DFT results

Ag3SiTe4 (space group I-42m), (100) surface, 15.4 Å film / HSE06 hybrid DFT / density of states within about 0.2 eV of the Fermi level 0.298 states/eV per atom
Cu2PSe4 (space group I-42m, tetragonal) / optB86b-vdW / density of states within about 0.2 eV of the Fermi level 0.836 states/eV per atom
Ni2AgSi, film, in (110) orientation,, roughly 8 angstroms thick, using the ordered phase's crystallographic axes / optB86b-vdW / density of states within about 0.2 eV of the Fermi level 0.490 states/eV per atom
(110)-oriented Y3ScIr4 surface (space group P4/mmm, tetragonal), 6.9 Å thin film / DFT (PBEsol) (remark: doubtful) / density of states within about 0.2 eV of the Fermi level 0.678 states/eV per atom
(110)-oriented InSn2Te4 surface (space group I-42d, tetragonal), 7.4 Å thin film / r2SCAN meta-GGA / density of states within about 0.2 eV of the Fermi level 0.418 states/eV per atom
Ba3Ga4Si2 (space group C2/m), (110) surface, 16.2 Å film / r2SCAN meta-GGA / density of states within about 0.2 eV of the Fermi level 0.444 states/eV per atom
MgPdGa, film, in (10-10) orientation,, about 8 Å thick, orientation given in the ordered crystal's axes, with indium in place of the outermost gallium / DFT (PBEsol) / density of states within about 0.2 eV of the Fermi level 0.437 states/eV per atom
(100)-oriented YPtZnAl2 surface (space group I4mm, tetragonal), 12.2 Å thin film / DFT (PBEsol) / density of states within about 0.2 eV of the Fermi level 0.685 states/eV per atom
(110)-oriented Hf3Mn2Ag surface (space group P4/mmm, tetragonal), 4.4 Å thin film / PBEsol+SOC / density of states within about 0.2 eV of the Fermi level 1.172 states/eV per atom / largest spin moment on one atom 1.691 μB / largest orbital moment on one atom, in size 0.025 μB
(110)-oriented MgRhPdZn surface (space group F-43m, cubic), 8.6 Å thin film / vdW-DF-C09 (remark: doubtful) / density of states within about 0.2 eV of the Fermi level 0.320 states/eV per atom
(0001)-oriented UPt3 surface (space group P6_3/mmc, hexagonal), 9.9 Å thin film / MVS / density of states within about 0.2 eV of the Fermi level 0.407 states/eV per atom / spin polarisation near the Fermi level 28.81 % / largest spin moment on one atom 2.259 μB
IrCoPtAl (space group P4mm), (110) surface, 3.9 Å film / DFT (PBEsol) / density of states within about 0.2 eV of the Fermi level 0.995 states/eV per atom / largest spin moment on one atom 1.834 μB
Ni6Zn2N, film, in (111) orientation,, about 12 Å thick, orientation given in the ordered crystal's axes, with cobalt in place of the outermost nickel / r2SCAN meta-GGA / density of states within about 0.2 eV of the Fermi level 0.472 states/eV per atom / spin polarisation near the Fermi level 5.38 % / largest spin moment on one atom 1.701 μB
SbSe (space group C2/m, monoclinic), 2D form, 2L / r2SCAN+rVV10 / density of states within about 0.2 eV of the Fermi level 0.037 states/eV per atom
Zr3Ir2PdAl3 (space group P-62m), (10-10) surface, 12.3 Å film / HISS / density of states within about 0.2 eV of the Fermi level 0.489 states/eV per atom
(101)-oriented Co2CuAl3 surface (space group P4/mmm, tetragonal), 8.1 Å thin film / r2SCAN meta-GGA (remark: doubtful: the cells may be in different spin or electronic states, so their differences needn't come from the stated change) / density of states within about 0.2 eV of the Fermi level 0.325 states/eV per atom
NbPtAu (space group Cmcm, orthorhombic) / DFT (PBEsol) / density of states within about 0.2 eV of the Fermi level 0.579 states/eV per atom / shear modulus (Hill average) 89.47 GPa / Young's modulus (Hill average) 238.2 GPa / Poisson's ratio (Hill average) 0.331 / longitudinal speed of sound in a polycrystal 4.613 km/s / transverse speed of sound in a polycrystal 2.317 km/s
Rh2In3, film, in (0001) orientation,, ~11 Å thick, outermost In replaced by Ga / SCAN+rVV10 / density of states within about 0.2 eV of the Fermi level 0.484 states/eV per atom
(110)-oriented Ti4FeZn surface (space group P4/mmm, tetragonal), 10.4 Å thin film / HISS / density of states within about 0.2 eV of the Fermi level 0.522 states/eV per atom
CeIr2Sn2 (space group P4/nmm, tetragonal) / DFT (PBEsol) / density of states within about 0.2 eV of the Fermi level 1.519 states/eV per atom / spin polarisation near the Fermi level 59.59 % / largest spin moment on one atom 0.650 μB
PtNi2Cu3 (space group P3m1, trigonal) / HISS / density of states within about 0.2 eV of the Fermi level 0.269 states/eV per atom / spin polarisation near the Fermi level -14.41 % / largest spin moment on one atom 1.229 μB
CeFe2P2 (space group I4/mmm, tetragonal) / r2SCAN meta-GGA / density of states within about 0.2 eV of the Fermi level 0.634 states/eV per atom
CrCo2 (space group Cmcm), (001) surface, 5.9 Å film / r2SCAN meta-GGA (remark: doubtful) / density of states within about 0.2 eV of the Fermi level 0.964 states/eV per atom / spin polarisation near the Fermi level -18.62 % / largest spin moment on one atom 2.823 μB
CaYRh4Sn2 (space group P-6m2, hexagonal) / r2SCAN meta-GGA / density of states within about 0.2 eV of the Fermi level 0.591 states/eV per atom